GGA-PBEsol run on ZrWIr6 (P4/mmm), on the lattice of TaWIr6 finished: calculated band gap = 0.0 eV
SevenNet-0 (machine-learned potential) run on Ga3HfRh6Zr2 (#71), pressurized to 7.5 GPa finished: volume = 15 Å³/atom
r2SCAN+rVV10 run on Ge3S4Te2 (#164) (remark: without LO-TO splitting) finished: highest zone-center phonon = 383 cm-1
GGA-PBEsol run on SSeTi4 (#187) (remark: doubtful) finished: resistivity from phonons at 300 K (in the basal plane) = 65.82 μΩ cm, resistivity from phonons at 300 K (along c) = 411.7 μΩ cm, electron-phonon coupling constant λ = 0.184, electrons' mean free path at 300 K = 4.038 nm
r²SCAN run on Hf2NbRh6Zn3 (#71) finished: lattice constant a = 4.393 Å, lattice constant b = 6.195 Å, lattice constant c = 13.17 Å, density = 11.71 g/cm³, mean distance to the nearest neighbour = 2.667 Å, shortest distance from Rh to its first shell of neighbours = 2.650 Å
SOGGA11 run on AgAsIn2S2 (#119) finished: hole mass (harmonic mean over directions) = 0.268 m_e, shear modulus (Hill average) = 17.68 GPa, Young's modulus (Hill average) = 46.10 GPa, elastic constant C11 = 70.40 GPa, elastic constant C12 = 17.46 GPa
GGA-PBEsol run on AlK2Te4Tl (#121) (remark: doubtful) finished: static dielectric constant = 14
r2SCAN+rVV10 run on F5GaIn2 (#107), under uniaxial strain of +2% in the [110] direction finished: lowest optical phonon at the zone centre (negative if imaginary) = 47.26 cm⁻¹
r²SCAN run on Th2NSbO (P3m1), on the lattice of Th2NAsO finished: calculated band gap = 0.4 eV
optB88-vdW run on Ta2As (P-62m) finished: formation energy = -0.2 eV/atom
TASK run on SnCdHg3S5 (R3m) finished: hole mass (harmonic mean over directions) = 0.398 m_e
GGA-PBEsol run on AgCuTi4Zr6 (#139) finished: volume = 19 Å³/atom
LDA run on Al4P3Sb2Sc (#1) finished: calculated band gap = 1.2 eV
r²SCAN run on IrKS2 (#164) (remark: without LO-TO splitting) finished: highest zone-center phonon = 347 cm-1
GGA-PBEsol run on BiInNa2Te4 (#10) finished: formation energy = -0.5 eV/atom
GGA-PBEsol run on In5Sb3SnTe (#1), under uniaxial strain of -3.6% in the [010] direction finished: lowest optical phonon at the zone centre (negative if imaginary) = 41.97 cm⁻¹
HSE run on SrPt2Hg3 (P6/mmm), on the lattice of SrPt2Zn3 finished: calculated band gap = 0.0 eV
WC run on Ge2Ir (#225) finished: density of states within about 0.2 eV of the Fermi level = 0.406 states/eV per atom, mean Fermi velocity = 7.255 10⁵ m/s
r²SCAN run on AgSe2Y (#19) finished: volume = 25 Å³/atom
DD-r2SCANH run on Ba4BrSbTe2 (#139) finished: calculated smallest direct gap = 1.708 eV
PET-OMat-S (machine-learned potential) run on GaHfRh6 (#123) finished: shear modulus (Hill average) = 81.32 GPa, Young's modulus (Hill average) = 215.7 GPa, elastic constant C11 = 340.1 GPa, elastic constant C12 = 102.9 GPa, elastic constant C13 = 176.7 GPa, elastic constant C33 = 266.3 GPa
r2SCAN+rVV10 run on F6NiRh (#148) finished: volume = 11 Å³/atom
HSE run on ilmenite-type zinc metatitanate (#148), under uniaxial strain of +0.75% in the [0001] direction finished: calculated smallest direct gap = 4.792 eV [expt.: unstrained ZnTiO3 (R-3): band gap 3.1 eV]
GGA-PBEsol run on CuF6Ge (#2) (remark: without LO-TO splitting) finished: highest zone-center phonon = 638 cm-1